- BiSb3Te6, neutral antimony antisite on the tellurium site (site 3 of 6) in a sheet, 20-atom cell: GGA-PBEsol WF 4.91 eV
- MoSi4W(100) surface [Cmmm, no. 65], 4.5 Å film: r²SCAN WF 4.23 eV
- CoIrSi4(11-20) surface [R-3m, no. 166], 3.9 Å film: GGA-PBEsol WF 4.93 eV
- Pt4SSe7, Sb substituting for Pt (site 1 of 3) in a sheet, 1 in 8: GGA-PBE (remark: doubtful) WF 4.55 eV
- YSb, (001) film, about 9 Å thick, with Sc for the outermost Y: GGA-PBE WF 4.27 eV
- In [I-43d], (001) surface, 9.0 Å film: r²SCAN WF 3.90 eV [experiment: In (phase not stated): work function 4.12 eV (polycrystal or average over low-index faces)]
- FePd(11-20) surface [R-3m, no. 166], 8.1 Å film: GGA-PBEsol WF 4.27 eV
- CuIn4(110) surface [Ccce, no. 68], 8.2 Å film: LDA WF 4.18 eV